compound; symmetry; functional; result
PtSbS; P213, #198; DFT (PBEsol); density of states within about 0.4 eV of the Fermi energy 0.423 states/eV per atom
VNbSc2O8; Amm2, #38; DFT (r2SCAN); effective mass of electrons 1.52 m_0